Formula	Space group	System	Theory	Remark	Result
amorphous SiO2 with 4.1 OH per nm²	-	C atom (in a molecule with no bond to the surface; bonded to H, O and C) of intact adsorbed MeCHO, coverage 0.69 per nm²	r2SCAN on r2SCAN+rVV10 geometries	one small patch, and a learned potential made the glass; the surface is metastable, as it has a lower form; at best metastable, as a reacted form is lower; less sure, as electrons probably drifted into a level that the hole pulls down	Bader charge on core-ionised C, counting the hole's positive charge -0.03 e; Bader electrons gained by the adsorbate upon core-hole creation (overestimates the charge transfer) 0.15
silver	Fm-3m	interstitial C at the intrinsic stacking fault on (111)	r2SCAN (VASP)	-	Bader charge of C at the lowest-energy site in the fault -0.7 e; d_min(C–Ag) at the minimum-energy site in the fault 2.177 Å; net atomic charge of C from Bader analysis, far from the fault -0.7 e; smallest carbon–silver separation well away from the fault 2.175 Å; defect relaxation volume away from the fault, in the bulk-like region 10.7 Å³
uncovered (110) face of molybdenum	-	C atom (bonded to 3 H and C, and to Mo of the surface) of intact adsorbed acetylacetone (enol), coverage 0.89 per nm²	r2SCAN on r2SCAN+rVV10 geometries	-	ground-state QTAIM charge of C -0.06 e; Bader charge on core-ionised C, counting the hole's positive charge -1.14 e; Bader electrons gained by the adsorbate upon core-hole creation (overestimates the charge transfer) 0.64
a-Al2O3 (7.2 OH/nm²)	-	C atom (in CHO2; bonded to H and 2 O) of reacted HCOOH (split into CHO2 (on Al) and H (on O)), coverage 0.90 per nm²	r2SCAN on r2SCAN+rVV10 geometries	one small patch, and a learned potential made the glass; the surface is metastable, as it has a lower form; other products may be lower	ground-state QTAIM charge of C 1.73 e
clean (100) surface of silicon with p(2×2) ordering of buckled dimers	-	C atom (bonded to 3 F and C; one of 2 alike) of intact adsorbed hexafluoroacetylacetone (enol), coverage 0.85 per nm²	r2SCAN on r2SCAN+rVV10 geometries	-	ground-state QTAIM charge of C 1.86 e; range (max − min) of C 1s shifts over like atoms in the initial-state approximation 0.06 eV
aminated monoclinic HfO2(001), with 3.8 bridging NH2 and 3.8 bridging OH per nm²	-	C atom (in C2H3O2; bonded to 2 O and C) of reacted acetic acid (split into C2H3O2 (on Hf) and H (on N)), coverage 0.95 per nm²	r2SCAN on r2SCAN+rVV10 geometries	the surface is metastable, as it has a lower form; other products may be lower; less sure, as electrons probably drifted into a level that the hole pulls down	Bader charge on core-ionised C, counting the hole's positive charge 0.50 e; Bader electrons gained by the adsorbate upon core-hole creation (overestimates the charge transfer) 0.22
Ru(0001) with a quarter monolayer of atomic oxygen adsorbed at hcp hollows in a (2×2) arrangement	-	C atom (in C4F5; bonded to 2 F and C, and to Ru of the surface) of reacted hexafluorobutadiene (split into F (on Ru) and C4F5 (on O and Ru)), coverage 0.99 per nm²	r2SCAN on r2SCAN+rVV10 geometries	other products may be lower	ground-state QTAIM charge of C 0.87 e; Bader charge on core-ionised C, counting the hole's positive charge 0.11 e; Bader electrons gained by the adsorbate upon core-hole creation (overestimates the charge transfer) 0.88
0.25 ML O(fcc)/Ir(111)-(2×2)	-	C atom (in C3H5O; bonded to 2 H and 2 C) of reacted EtCOOH (split into C3H5O (on Ir and O) and OH (on Ir)), coverage 0.98 per nm²	r2SCAN on r2SCAN+rVV10 geometries	other products may be lower	ground-state QTAIM charge of C 0.04 e; Bader charge on core-ionised C, counting the hole's positive charge -1.08 e; Bader electrons gained by the adsorbate upon core-hole creation (overestimates the charge transfer) 0.49
uncovered (0001) face of cobalt	-	C atom (in C2H5S; bonded to 2 H, C and S) of the adsorbed product of the step EtSH → SEt* + H* (EtSH dissociates at a bond to H), coverage 1.19 per nm²	r2SCAN on r2SCAN+rVV10 geometries	the product may have lower forms	ground-state QTAIM charge of C -0.02 e; Bader charge on core-ionised C, counting the hole's positive charge -1.03 e; Bader electrons gained by the adsorbate upon core-hole creation (overestimates the charge transfer) 0.69
4H-silicon carbide	-	nitrogen interstitial defect (N_i), 4H polytype, charge +1, on the C site with 4 Si at 1.88 to 1.90 Å, atom: C with 1 N at 1.33 Å and 2 Si at 1.83 Å, 1.3 Å from the defect	r2SCAN	-	C Bader charge q (ground state) -0.57 e
clean Si-Co-Si trilayer-terminated CoSi2(111)	-	C atom (bonded to H, N and C) of intact adsorbed pyrrole, coverage 0.91 per nm²	r2SCAN on r2SCAN+rVV10 geometries	-	ground-state QTAIM charge of C 0.44 e; Bader charge on core-ionised C, counting the hole's positive charge -0.74 e; Bader electrons gained by the adsorbate upon core-hole creation (overestimates the charge transfer) 0.80
pristine (010) facet of Pnma NiSi (smallest lattice constant b)	-	C atom (bonded to O and W, and to Ni of the surface; one of 2 alike) of intact adsorbed W(CO)6, coverage 0.89 per nm²	r2SCAN on r2SCAN+rVV10 geometries	the thin slab distorts; the surface is metastable, as it has a lower form; a bond of the surface opens	ground-state QTAIM charge of C 0.78 e; Bader charge on core-ionised C, counting the hole's positive charge 0.10 e; Bader electrons gained by the adsorbate upon core-hole creation (overestimates the charge transfer) 0.99; range (max − min) of C 1s shifts over like atoms in the initial-state approximation 0.14 eV
bare a-InGaZnO4 surface	-	C atom (bonded to 3 C and Ru; one of 2 alike) of intact adsorbed Ru(EtCp)2, coverage 0.86 per nm²	r2SCAN on r2SCAN+rVV10 geometries	one small patch, and a learned potential made the glass; a bond of the surface opens	ground-state QTAIM charge of C -0.05 e; Bader charge on core-ionised C, counting the hole's positive charge -1.20 e; Bader electrons gained by the adsorbate upon core-hole creation (overestimates the charge transfer) 0.15; range (max − min) of C 1s shifts over like atoms in the initial-state approximation 0.06 eV
OH-terminated m-ZrO2(-111) (4.5 bridging OH nm⁻²)	-	C atom (in C2H7NOZr; bonded to 3 H and N; one of 2 alike) of the adsorbed product of the step (O)2Zr(NMe2)2* + H2O → (O)2Zr(NMe2)(OH)* + HNMe2 (earlier: Zr(NMe2)4 binds at O-H and loses NMe2 as HNMe2, then the grafted group loses NMe2 as HNMe2 to another O-H), coverage 0.75 per nm²	r2SCAN on r2SCAN+rVV10 geometries	the product may have lower forms	ground-state QTAIM charge of C 0.29 e; Bader charge on core-ionised C, counting the hole's positive charge -0.80 e; Bader electrons gained by the adsorbate upon core-hole creation (overestimates the charge transfer) 0.18; range (max − min) of C 1s shifts over like atoms in the initial-state approximation 0.17 eV
β-Si3N4(0001) with 6.0 NH2 and 6.0 NH per nm²	-	C atom (in C7H9Ru; bonded to 3 H and C) of the adsorbed product of the step N-H* + Ru(EtCp)2 → N-Ru(EtCp)* + EtCpH, coverage 0.67 per nm²	r2SCAN on r2SCAN+rVV10 geometries	the product may have lower forms	ground-state QTAIM charge of C 0.02 e; Bader charge on core-ionised C, counting the hole's positive charge -1.12 e; Bader electrons gained by the adsorbate upon core-hole creation (overestimates the charge transfer) 0.10
uncovered (111) face of rhodium	-	C atom (in CO; bonded to O, and to 3 Rh of the surface) of reacted Co(CO)3(NO) (split into C2CoNO3 (on Rh) and CO (on Rh)), coverage 1.01 per nm²	r2SCAN on r2SCAN+rVV10 geometries	other products may be lower	ground-state QTAIM charge of C 0.77 e; Bader charge on core-ionised C, counting the hole's positive charge 0.07 e; Bader electrons gained by the adsorbate upon core-hole creation (overestimates the charge transfer) 1.16